First-principles data

1. tetragonal ZrRu₂N₃ (I4/mmm, No. 139): LDA density of states within about 0.2 eV of the Fermi level 0.763 states/eV per atom, spin polarisation near the Fermi level 7.84 %, largest spin moment on one atom 0.385 μB